CdHgZn2Se4 [P3m1], under +2.25% shear between [11-20] and [1-100] by PET-OMAD-S (machine-learned potential) -> strain energy per atom 0.708 meV per atom, τ 0.394 GPa
Cd4SnGeO8 [C2/m], +1.5% biaxial (010) strain at constant perpendicular cell length by GGA-PBEsol -> strain energy per atom 5.730 meV per atom, average in-plane stress (σxx + σyy)/2 (tensile > 0) 4.465 GPa
MgCN2 [R-3m], (11-20)-plane biaxial strain: -1% by PET-MAD-S 1.6 (machine-learned potential) -> strain energy per atom 1.999 meV per atom, average in-plane stress (σxx + σyy)/2 (tensile > 0) -2.977 GPa
Li2CdI4 [P-42m], (001)-plane biaxial strain: +2.4% by SevenNet-0 (machine-learned potential) -> strain energy per atom 1.198 meV per atom, average in-plane stress (σxx + σyy)/2 (tensile > 0) 0.220 GPa
In3BN2P2 [P-4m2], (001)-plane biaxial strain: -1.5% by HISS+SOC -> strain energy per atom 4.421 meV per atom, average in-plane stress (σxx + σyy)/2 (tensile > 0) -2.949 GPa
Sn2PbSi [P-6m2], -3% uniaxial strain along [0001] by r²SCAN -> strain energy per atom 7.878 meV per atom, uniaxial stress (tension positive) -2.726 GPa
PtSeSO8 [Cm], (010)-plane biaxial strain: -0.8% by rVV10 -> strain energy per atom 0.275 meV per atom, average in-plane stress (σxx + σyy)/2 (tensile > 0) -0.399 GPa
MgHg4Se4Te [I-4m2], (001)-plane biaxial strain: +3.6% by WC -> strain energy per atom 7.636 meV per atom, average in-plane stress (σxx + σyy)/2 (tensile > 0) 1.102 GPa
Cd3ZnTe3S [Pmm2], +2% [001] uniaxial strain, lateral dimensions fixed by Stillinger-Weber (force field) -> strain energy per atom 2.779 meV per atom, uniaxial stress (tension positive) 1.455 GPa
Mn2OsSi [Pmmm], +2.4% biaxial strain in the (100) plane, other dimensions held by MACE-MPA-0 (machine-learned potential) -> strain energy per atom 17.55 meV per atom, average in-plane stress (σxx + σyy)/2 (tensile > 0) 9.183 GPa
monoclinic Ba2BiSbO6, +3% [100] uniaxial strain, lateral dimensions fixed by GGA-PBEsol -> strain energy per atom 8.786 meV per atom, uniaxial stress (tension positive) 5.820 GPa
MgZnSe2 [P-4m2], (001)-plane biaxial strain: +0.75% by WC -> strain energy per atom 0.471 meV per atom, average in-plane stress (σxx + σyy)/2 (tensile > 0) 0.410 GPa
InAl3Sb2P2 [P3m1], uniaxial strain ∥ [1-100]: +1.5% by PET-MAD-S 1.6 (machine-learned potential) -> strain energy per atom 1.474 meV per atom, uniaxial stress (tension positive) 1.225 GPa
NiAs-type AlAs [P6_3/mmc], uniaxial strain ∥ [0001]: +2% by HSE (remark: doubtful) -> strain energy per atom 2.940 meV per atom
chalcopyrite ZnSnAs2, (001)-plane biaxial strain: -1% by optPBE-vdW -> strain energy per atom 1.358 meV per atom, average in-plane stress (σxx + σyy)/2 (tensile > 0) -0.797 GPa
10H-SiC [P3m1], +1% biaxial (10-10) strain at constant perpendicular cell length by r²SCAN -> strain energy per atom 3.795 meV per atom, average in-plane stress (σxx + σyy)/2 (tensile > 0) 5.765 GPa